Crystal & Symmetry & Method & ΔEf [eV per atom] \\
\hline
BaZrP₂O₈ & P3̄m1 & DFT (LDA) & -3.1 \\
K3Ga3SeS2Te3 & P1 & HSE06+D3(BJ) & -0.9 \\
Al5PAsSb3 & R3m & PET-OMat-S (machine-learned potential) & -0.3 \\
MoGe₂ & P6₂22 & DFT-PBEsol & -0.2 \\
EuSi2 & I4/mmm & PET-OMat-S (machine-learned potential) & 0.0 \\
LaAgZnIn & F4̄3m & DFT-PBEsol & -0.4 \\
Ti4LiCu & Cmmm & DFT-r2SCAN & 0.0 \\
Ta4Se3S5 & P3m1 & optB88-vdW & -1.1 \\